{"formula": "additional B atom in a-WSi2", "case": "in one cell, at the highest saddle of the easiest endless path, with nearby atoms Si 2.07, Si 2.10, Si 2.11, Si 2.16, W 2.18 Å away", "xc": "r2SCAN meta-GGA", "remark": "a learned potential made the glass", "imaginary frequency of B with host atoms frozen, lowest of three modes [cm⁻¹]": 102, "B vibrational frequency (host atoms fixed, middle of three modes) [cm⁻¹]": 419, "highest of the three normal-mode frequencies of boron in a rigid host [cm⁻¹]": 653}